ordered ZnSe₀.₁₂₅Te₀.₈₇₅ (space group P4̄m2, #115)
functional: DFT-r2SCAN
harmonic mean of the directional hole effective masses: 0.232 m0

CaBi₂HfO₆ (space group R3, #146), ε_biax = -1.2% in the (0001) plane
functional: BEEF-vdW
calculated smallest valence-to-conduction band gap at the same k-point: 3.305 eV

Ti₃SnH (space group Pm3̄m, #221)
functional: DFT-PBEsol
atomic volume: 14.0 Å3/atom

Be₂CdZnO₄ (space group P3m1, #156)
functional: GAM
remark: without LO-TO splitting
maximum zone-center phonon frequency (no LO-TO splitting): 883 1/cm

Pd3In (space group Pm-3m), +2% uniaxial strain along [001], other dimensions held
functional: TPSS
DOS within ~0.2 eV of EF: 0.830 states/eV per atom
mean Fermi speed: 3.469 10⁵ m/s
strain energy: 3.315 meV atom⁻¹
uniaxial stress (tension positive): 3.654 GPa

PdCuSc₂ (space group Fm3̄m, #225)
functional: DFT-PBEsol
formation energy from the elements: -0.57 eV atom⁻¹

AlB₂N₂P (space group I4̄m2, #119), at p = 20 GPa
functional: DFT-HSE06
calculated electronic band gap: 1.85 eV

W₂RuAl (space group Cmmm, #65)
functional: SOGGA11
calculated electronic band gap: 0.00 eV

B11 TiAu (space group P4/nmm, #129), [110]–[001] shear strain: +1.12%
functional: r2SCAN+SOC
DOS within ~0.2 eV of EF: 0.507 states/eV per atom
mean Fermi speed: 4.302 10⁵ m/s
strain energy: 0.593 meV atom⁻¹
τ: 1.024 GPa

A15 Cr₃Ge, (001)-plane biaxial strain: -3%, cell clamped out of plane
functional: DFT-HSE06
calculated electronic band gap: 0.00 eV
measured: unstrained Cr3Ge (A15, Pm-3n): band gap = 0 eV (a metal, no gap)

tetragonal BaWO₄
functional: WC
atomic volume: 16.6 Å3/atom

ordered Mg₀.₅Cd₀.₅O (space group I4̄2d, #122)
functional: PET-OMAD-S (machine-learned potential)
remark: without LO-TO splitting
maximum zone-center phonon frequency (no LO-TO splitting): 538 1/cm

SrCa3N4H2 (space group P1)
functional: DFT-HSE06
formation energy from the elements: -0.51 eV atom⁻¹

MgIn₂Se₄ (space group Fd3̄m, #227)
functional: SCAN
remark: doubtful: it includes the strain energy of another functional's geometry
formation energy from the elements: -0.85 eV atom⁻¹

WNb₃Se₄Te₄ (space group P3m1, #156)
functional: rVV10
atomic volume: 25.0 Å3/atom

LuC8 (space group P6/mmm)
functional: DFT-PBEsol
lowest Γ-point phonon frequency excluding acoustic modes (imaginary reported as negative): 142.1 1/cm